Calculated properties

[r2SCAN+rVV10] C12H18N2O4 (P21): average volume of carbon atoms by Bader partitioning = 7.6 Å^3, average volume of hydrogen atoms by Bader partitioning = 6.3 Å^3, average volume of oxygen atoms by Bader partitioning = 15.7 Å^3, average volume of nitrogen atoms by Bader partitioning = 11.3 Å^3
[r2SCAN meta-GGA] CuPtLaSi2 (No. 119): average volume of lanthanum atoms by Bader partitioning = 20.3 Å^3, average volume of platinum atoms by Bader partitioning = 22.7 Å^3, average volume of copper atoms by Bader partitioning = 13.7 Å^3, average volume of silicon atoms by Bader partitioning = 15.9 Å^3
[r2SCAN+rVV10] CrNb2Te6 (C2/m): average volume of chromium atoms by Bader partitioning = 12.0 Å^3, average volume of niobium atoms by Bader partitioning = 15.6 Å^3, average volume of tellurium atoms by Bader partitioning = 33.2 Å^3
[r2SCAN meta-GGA] MnCrP2 (No. 31): average volume of chromium atoms by Bader partitioning = 9.8 Å^3, average volume of manganese atoms by Bader partitioning = 10.1 Å^3, average volume of phosphorus atoms by Bader partitioning = 17.9 Å^3
[r2SCAN meta-GGA] Ga4Cu3Mg2 (No. 69): average volume of magnesium atoms by Bader partitioning = 6.3 Å^3, average volume of copper atoms by Bader partitioning = 16.0 Å^3, average volume of gallium atoms by Bader partitioning = 19.5 Å^3
[r2SCAN+rVV10] C10H12F6FeN4O6S2 (No. 2): average volume of fluorine atoms by Bader partitioning = 15.1 Å^3
[r2SCAN meta-GGA] Pd6Sr2P3 (No. 189): average volume of strontium atoms by Bader partitioning = 16.8 Å^3, average volume of palladium atoms by Bader partitioning = 18.7 Å^3, average volume of phosphorus atoms by Bader partitioning = 18.0 Å^3
[r2SCAN meta-GGA] Fe2MgSc6 (No. 71): average volume of scandium atoms by Bader partitioning = 16.7 Å^3, average volume of magnesium atoms by Bader partitioning = 30.3 Å^3, average volume of iron atoms by Bader partitioning = 30.5 Å^3
[r2SCAN+rVV10] Ag3RbTeSe (No. 12): average volume of rubidium atoms by Bader partitioning = 28.8 Å^3, average volume of silver atoms by Bader partitioning = 20.2 Å^3, average volume of tellurium atoms by Bader partitioning = 36.9 Å^3, average volume of selenium atoms by Bader partitioning = 32.1 Å^3
[r2SCAN+U] ZnV2O4 (I41/a): average volume of zinc atoms by Bader partitioning = 10.7 Å^3, average volume of vanadium atoms by Bader partitioning = 7.8 Å^3, average volume of oxygen atoms by Bader partitioning = 12.0 Å^3
[r2SCAN meta-GGA] zirconium disilicide (No. 180): average volume of zirconium atoms by Bader partitioning = 13.8 Å^3, average volume of silicon atoms by Bader partitioning = 18.1 Å^3
[r2SCAN+rVV10] MgSe (P63/m): average volume of magnesium atoms by Bader partitioning = 6.9 Å^3, average volume of selenium atoms by Bader partitioning = 48.8 Å^3
[r2SCAN meta-GGA] ScAl3Ge3 (R-3): average volume of scandium atoms by Bader partitioning = 11.9 Å^3, average volume of aluminum atoms by Bader partitioning = 8.8 Å^3, average volume of germanium atoms by Bader partitioning = 34.9 Å^3
[r2SCAN meta-GGA] Au2Th3Si4 (No. 12): average volume of thorium atoms by Bader partitioning = 22.9 Å^3, average volume of gold atoms by Bader partitioning = 25.1 Å^3, average volume of silicon atoms by Bader partitioning = 18.9 Å^3
[r2SCAN+rVV10] AlSeCl (No. 12): average volume of aluminum atoms by Bader partitioning = 5.6 Å^3, average volume of selenium atoms by Bader partitioning = 38.0 Å^3, average volume of chlorine atoms by Bader partitioning = 34.3 Å^3
[r2SCAN+rVV10] TbAl3Cl12 (P3112): average volume of terbium atoms by Bader partitioning = 15.3 Å^3, average volume of aluminum atoms by Bader partitioning = 4.6 Å^3, average volume of chlorine atoms by Bader partitioning = 33.6 Å^3
[r2SCAN+U] KCoCO7P (No. 2): average volume of potassium atoms by Bader partitioning = 20.4 Å^3, average volume of cobalt atoms by Bader partitioning = 6.8 Å^3, average volume of carbon atoms by Bader partitioning = 3.1 Å^3, average volume of phosphorus atoms by Bader partitioning = 2.8 Å^3, average volume of oxygen atoms by Bader partitioning = 14.3 Å^3
[r2SCAN+rVV10] tantalum(V) fluoride (No. 14): average volume of tantalum atoms by Bader partitioning = 9.0 Å^3, average volume of fluorine atoms by Bader partitioning = 14.7 Å^3
[r2SCAN meta-GGA] AlInO3 (No. 194): average volume of indium atoms by Bader partitioning = 11.0 Å^3, average volume of aluminum atoms by Bader partitioning = 3.5 Å^3, average volume of oxygen atoms by Bader partitioning = 13.3 Å^3
[r2SCAN+U+rVV10] C4H20MnN4O18V6 (No. 2): average volume of nitrogen atoms by Bader partitioning = 11.7 Å^3, average volume of hydrogen atoms by Bader partitioning = 3.6 Å^3, average volume of manganese atoms by Bader partitioning = 9.7 Å^3, average volume of vanadium atoms by Bader partitioning = 7.7 Å^3, average volume of carbon atoms by Bader partitioning = 7.7 Å^3, average volume of oxygen atoms by Bader partitioning = 16.9 Å^3
[r2SCAN+rVV10] C6H20CuN4O6 (No. 2): average volume of nitrogen atoms by Bader partitioning = 12.9 Å^3, average volume of hydrogen atoms by Bader partitioning = 4.3 Å^3, average volume of copper atoms by Bader partitioning = 10.4 Å^3, average volume of carbon atoms by Bader partitioning = 7.0 Å^3, average volume of oxygen atoms by Bader partitioning = 16.8 Å^3
[r2SCAN meta-GGA] InIr2Zr2 (No. 127): average volume of zirconium atoms by Bader partitioning = 13.1 Å^3, average volume of iridium atoms by Bader partitioning = 23.5 Å^3, average volume of indium atoms by Bader partitioning = 21.6 Å^3
[r2SCAN meta-GGA] TaRu (Cmmm): average volume of tantalum atoms by Bader partitioning = 13.5 Å^3, average volume of ruthenium atoms by Bader partitioning = 18.0 Å^3
[r2SCAN+rVV10] C4H12Cl9NW3 (No. 164): average volume of nitrogen atoms by Bader partitioning = 7.3 Å^3, average volume of hydrogen atoms by Bader partitioning = 6.0 Å^3, average volume of tungsten atoms by Bader partitioning = 13.5 Å^3, average volume of carbon atoms by Bader partitioning = 9.5 Å^3, average volume of chlorine atoms by Bader partitioning = 27.6 Å^3
[r2SCAN meta-GGA] FeCo3N4 (No. 121): average volume of cobalt atoms by Bader partitioning = 9.1 Å^3, average volume of iron atoms by Bader partitioning = 8.4 Å^3, average volume of nitrogen atoms by Bader partitioning = 10.1 Å^3
[r2SCAN meta-GGA] FeLaSi2 (No. 166): average volume of lanthanum atoms by Bader partitioning = 22.7 Å^3, average volume of iron atoms by Bader partitioning = 15.3 Å^3, average volume of silicon atoms by Bader partitioning = 18.3 Å^3
[r2SCAN meta-GGA] CuAgIn (Pnma): average volume of copper atoms by Bader partitioning = 14.4 Å^3, average volume of silver atoms by Bader partitioning = 17.9 Å^3, average volume of indium atoms by Bader partitioning = 18.4 Å^3
[r2SCAN+rVV10] C9H12O3S (No. 4): average volume of carbon atoms by Bader partitioning = 9.2 Å^3, average volume of hydrogen atoms by Bader partitioning = 6.1 Å^3, average volume of oxygen atoms by Bader partitioning = 15.3 Å^3, average volume of sulfur atoms by Bader partitioning = 25.3 Å^3
[r2SCAN+rVV10] InY3S (No. 62): average volume of yttrium atoms by Bader partitioning = 19.9 Å^3, average volume of indium atoms by Bader partitioning = 43.5 Å^3, average volume of sulfur atoms by Bader partitioning = 26.6 Å^3
[r2SCAN meta-GGA] Cu2O3 (R-3c): average volume of copper atoms by Bader partitioning = 7.5 Å^3, average volume of oxygen atoms by Bader partitioning = 10.6 Å^3
[r2SCAN+rVV10] TiCsP2S8 (No. 9): average volume of cesium atoms by Bader partitioning = 40.1 Å^3, average volume of titanium atoms by Bader partitioning = 9.0 Å^3, average volume of phosphorus atoms by Bader partitioning = 10.1 Å^3, average volume of sulfur atoms by Bader partitioning = 30.8 Å^3
[r2SCAN meta-GGA] La3Pd2Cu (P21/m): average volume of lanthanum atoms by Bader partitioning = 24.6 Å^3, average volume of palladium atoms by Bader partitioning = 27.9 Å^3, average volume of copper atoms by Bader partitioning = 23.2 Å^3